Calculations on Hf3Pb (#221) with DFT (r2SCAN) yield a bulk modulus of 111 GPa.
Calculations on MgZnC2N4 (#24) with PET-OMat-S (machine-learned potential) yield a bulk modulus of 64 GPa.
Calculations on WCoPt2 (Cmcm) with MACE-MPA-0 (machine-learned potential) yield a bulk modulus of 293 GPa.
With PET-OMat-S (machine-learned potential), we obtain for Ni2CuIn (#119) a bulk modulus of 140 GPa.